crystal; symmetry; system; theory; remark; result
ScAg3Zn8; P3m1; -; PBEsol; -; computed energy gap 0.00 eV
PdPt; P-6m2, #187; Pd_Pt^{0}, supercell of 36 atoms; PBEsol; -; density of electronic states g(E) within roughly 0.4 eV on either side of the Fermi level 1.731 states/eV per atom
BiAs3Se6; P21/m; (010) surface, 3.8 Å film; PBEsol; -; ionization energy 5.35 eV
Mg3Pt12Sc; P4/mmm, #123; Mg_Pt^{0} (site 5 of 5), 32-atom supercell, elemental reference states; optB88-vdW; doubtful: it includes the strain energy of another functional's geometry; defect formation enthalpy ΔH_f -1.13 eV
LaLu4N6Y; C2, #5; -; WC; doubtful: it includes the strain energy of another functional's geometry; E_f -2.05 eV atom⁻¹
N2NiY2; I4/mmm, #139; Mn_Ni, on 1 of 5 sublattice sites; r2SCAN; -; "lattice parameter a 3.451 Å; c-axis length 12.15 Å; mean dopant–neighbour distance over the 2 closest atoms 1.914 Å; relative change in volume per atom 1.380 %"
As3In4N; P2_1, #4; V_As^{0} (site 1 of 3), 32-atom supercell, elemental reference states; SCAN+rVV10; doubtful: it includes the strain energy of another functional's geometry; defect formation enthalpy ΔH_f 1.26 eV
NiPdSb; F-43m, #216; -; PBEsol; -; lowest optical phonon frequency at Γ (imaginary shown as negative) 140.8 cm⁻¹
CsHgBrI2; P21/m; (110) surface, 10.2 Å film; HSE06; -; ionization energy 7.05 eV
NaCl-type NpSb; -; Sn_Sb, on 1 of 16 sublattice sites; PET-OMat-S (machine-learned potential); -; substitution energy 1.21 eV
AgPtRu2; Cm, #8; Ru_Pt^{0}, supercell of 36 atoms; r2SCAN; -; density of electronic states g(E) within roughly 0.4 eV on either side of the Fermi level 0.852 states/eV per atom
Ca5Ga; P4/mmm, #123; (101) facet, film thickness 10.9 Å; PBEsol; -; surface energy per unit area 0.68 J m-2